According to LDA + Landauer transport, cobalt on the Ni sublattice at the Σ3 (111)[1-10] symmetric tilt grain boundary in NiAl with the CsCl structure (areal solute density 3.52 atoms/nm²) (remark: the same calculation in r2SCAN missed its lab check on pure metals' clean boundaries; what a magnetic solute adds depends strongly on the functional; the functionals differ on the solute's moment; may not be converged; its magnetic state is unsure) has an added area-specific resistance vs. the undoped boundary of 0.101 fΩ m², a RA of 0.779 fΩ m², a 1 − T̄ (T̄ = mean electron transmission probability) of 45.8 % and a Landauer–Büttiker conductance per unit area of 0.5880 ×10¹⁵ S/m².

At the r²SCAN + Landauer transport level, tungsten substituting for Co at the Σ3 (112)[1-10] symmetric tilt grain boundary in fluorite CoSi2 (areal solute density 2.89 atoms/nm²) (remark: this method missed its lab check on pure metals' clean boundaries; the solute changed the boundary's structure; may not be converged) shows an added area-specific resistance vs. the undoped boundary of 1.11 fΩ m², a RA of 2.82 fΩ m², a 1 − T̄ (T̄ = mean electron transmission probability) of 69.6 % and a Landauer–Büttiker conductance per unit area of 0.2467 ×10¹⁵ S/m².

At the PBEsol + Landauer transport level, W at the Σ11 [1-10] symmetric tilt grain boundary with (332) boundary plane in fcc Cu (occupying Cu lattice sites, 0.83 solutes per nm²) (remark: the same calculation in r2SCAN missed its lab check on pure metals' clean boundaries; may not be converged) shows an added area-specific resistance vs. the undoped boundary of 0.22 fΩ m², a RA of 0.402 fΩ m², a 1 − T̄ (T̄ = mean electron transmission probability) of 31.1 % and a Landauer–Büttiker conductance per unit area of 0.7728 ×10¹⁵ S/m².

According to PBEsol + Landauer transport, Cu at the Σ11 [1-10] symmetric tilt grain boundary with (113) boundary plane in fcc Al (occupying Al lattice sites, 2.52 solutes per nm²) (remark: the same calculation in r2SCAN missed its lab check on pure metals' clean boundaries; may not be converged) has an added area-specific resistance vs. the undoped boundary of 0.048 fΩ m², a RA of 0.338 fΩ m², a 1 − T̄ (T̄ = mean electron transmission probability) of 33.9 % and a Landauer–Büttiker conductance per unit area of 1.003 ×10¹⁵ S/m².

At the LAK + Landauer transport level, Mg substituting for Cu at the Σ5 (310)[001] symmetric tilt grain boundary in θ-CuAl2 (areal solute density 1.1 atoms/nm²) (remark: the same calculation in r2SCAN missed its lab check on pure metals' clean boundaries; may include another fault beside the boundary; may not be converged) shows an added area-specific resistance vs. the undoped boundary of 0.083 fΩ m², a RA of 0.607 fΩ m², a 1 − T̄ (T̄ = mean electron transmission probability) of 35.6 % and a Landauer–Büttiker conductance per unit area of 0.5857 ×10¹⁵ S/m².

According to LAK + Landauer transport, the Ti-doped Σ3 (112)[1-10] symmetric tilt grain boundary of fcc Rh (occupying Rh lattice sites, 2.83 solutes per nm²) (remark: the same calculation in r2SCAN missed its lab check on pure metals' clean boundaries; may not be converged) has an added area-specific resistance vs. the undoped boundary of 0.090 fΩ m², a RA of 0.438 fΩ m², a 1 − T̄ (T̄ = mean electron transmission probability) of 50.5 % and a Landauer–Büttiker conductance per unit area of 1.154 ×10¹⁵ S/m².

At the LAK + Landauer transport level, P replacing Ni at a (111) twin boundary in NiSi (MnP-type) (areal solute density 0.88 atoms/nm²) (remark: the same calculation in r2SCAN missed its lab check on pure metals' clean boundaries; may not be converged) shows an added area-specific resistance vs. the undoped boundary of -0.16 fΩ m², a RA of 1.47 fΩ m², a 1 − T̄ (T̄ = mean electron transmission probability) of 47.1 % and a Landauer–Büttiker conductance per unit area of 0.3209 ×10¹⁵ S/m².

According to LAK + Landauer transport, phosphorus incorporated on the ruthenium sublattice at the Σ5 (210) symmetric tilt grain boundary about [001] in CsCl-type RuAl (areal solute density 0.84 atoms/nm²) (remark: the same calculation in r2SCAN missed its lab check on pure metals' clean boundaries; may not be converged) has an added area-specific resistance vs. the undoped boundary of 1.04 fΩ m², a RA of 2.99 fΩ m², a 1 − T̄ (T̄ = mean electron transmission probability) of 79.9 % and a Landauer–Büttiker conductance per unit area of 0.2670 ×10¹⁵ S/m².